We ran r²SCAN on Co3Pd2RuSi3 (space group Amm2) and found that its magnetic moment per atom is 0.42 μ_B/atom.

When AgCuCl2 (space group P-4m2) is calculated with LDA (VWN), the computed band gap is 0.26 eV.

When PtIr3Cu6 (space group P-6m2) (at 4 GPa) is calculated with LDA, the computed band gap is 0.00 eV.

When NbTaC (space group Cm) is calculated with WC (remark: doubtful: it includes the strain energy of another functional's geometry), the relative energy vs. Pm ordering is -0.511 meV/atom.

When Ta2O5 (space group Cmmm) (-1.5% biaxial strain in the (010) plane) is calculated with LDA, the first-shell Ta bond distance (max.) is 2.203 angstrom and the strain perpendicular to the (010) plane is 0.962 %.

When Os2P3C (space group Pmn2_1) (at 8 GPa) is calculated with PBE, the density of states within about 0.4 eV of the Fermi energy is 0.324 states/eV per atom.

We ran PBE on Al2Ga3InN6 (space group Cm) and found that its mean atomic volume is 12.0 Å3/atom.

We ran PBEsol on C5Si7 (space group P3m1) (at 4.5 GPa) and found that its computed band gap is 0.00 eV.

We ran PET-MAD-S 1.6 (machine-learned potential) on AlGaAs2 (space group Ima2) and found that its mean atomic volume is 22.9 Å3/atom.

We ran PBEsol on calcia (CaO) and found that its computed direct band gap is 3.931 eV. When it is measured, the smallest direct gap is 6.88 eV (NaCl structure, 2 K, at X).

We ran revPBE+D3(BJ) on In4PAs2Sb (space group Cm) (-0.75% biaxial strain in the (001) plane) and found that its mean atomic volume is 28.7 Å3/atom.

We ran PBE on Si3C2Sn (space group I-4m2) (at 5 GPa) and found that its mean atomic volume is 14.8 Å3/atom.

We ran PBEsol on NiMgO2 (space group R-3m) (+2.4% biaxial strain in the (0001) plane) and found that its mean atomic volume is 9.3 Å3/atom.

We ran PBE on MnCr2P3 (space group P-3m1) and found that its magnetic moment per atom is 0.21 μ_B/atom.

We ran r²SCAN on InAlSb2 (space group R3m) (-3% uniaxial strain along [0001], other dimensions held) and found that its m_h* (harmonic average over directions) is 0.138 m0.

We ran PBE on rocksalt vanadium monocarbide and found that its density of states within about 0.2 eV of the Fermi energy is 0.571 states/eV per atom, its average band velocity magnitude at E_F is 4.620 10⁵ m/s, its orientationally averaged unscreened plasma frequency is 6.083 eV and its product of resistivity and electron mean free path, averaged over directions is 6.420 10⁻¹⁶ Ω m².

When double perovskite Pb2ScSbO6 (-1% biaxial strain in the (111) plane) is calculated with PBE (remark: doubtful: the cells may differ in a second way, such as a distortion that only some of them made, so their differences needn't come from the stated change), the mean atomic volume is 13.7 Å3/atom.

We ran PET-OMat-S (machine-learned potential) on Cs4GaVAs4 (space group I222) (-1.2% biaxial strain in the (010) plane) and found that its mean atomic volume is 37.0 Å3/atom.

We ran LDA on PbSnSb2 (space group P-6m2) and found that its unit-cell parameter a is 5.148 angstrom, its c-axis lattice parameter is 6.076 angstrom, its density is 6.782 g/cm^3 and its mean distance to the closest neighbouring atom is 2.972 angstrom.

We ran MS2 on GaIn2P3 (space group P3m1) and found that its computed band gap is 1.02 eV.

When GeCSe4 (space group Cc) (+2.25% shear strain between [100] and [010]) is calculated with HSE06@PBE, the computed direct band gap is 1.993 eV.

When NbTa5N3 (space group Cm) is calculated with r²SCAN, the unit-cell parameter a is 5.290 angstrom, the b lattice parameter is 9.191 angstrom, the c-axis lattice parameter is 4.944 angstrom, the density is 14.36 g/cm^3, the mean distance to the closest neighbouring atom is 2.149 angstrom and the conventional-cell β is 90.01 degrees.

We ran MACE-MPA-0 (machine-learned potential) on Cr4InCuS8 (space group F-43m) and found that its bulk modulus is 82 GPa.

We ran MACE-MPA-0+D3(BJ) (machine-learned potential) on silver cobalt oxide (AgCoO2) (space group R-3m) and found that its lowest Γ-point phonon frequency excluding acoustic modes (imaginary reported as negative) is -48.56 cm⁻¹.